Q: What does r²SCAN give for Ti$_{4}$RhIn$_{3}$ (P4/mmm)?
A: The shortest Ti–Rh bond length is 2.69 Å, the distance between nearest indium atoms is 2.95 Å and the distance between nearest titanium atoms is 2.95 Å.

Q: What does r²SCAN give for Ti$_{3}$CSbN (P-3m1)?
A: The shortest Ti–N bond length is 2.08 Å, the shortest Ti–C bond length is 2.10 Å and the shortest Ti–Sb bond length is 2.87 Å.